DFT results

Ni(111) (clean surface), ordered monolayer of the phosphonic acid C8H19O3P (R-PO(OH)2 → RPO3H* + ½ H2, R = octyl), 3.85 molecules/nm², 1 per cell; optB88-vdW on rev-vdW-DF2 geometries (remark: not checked against measurements; uncertain by about 0.2 μB); FM slab spin moment difference, coated minus uncoated 0.2 μB per molecule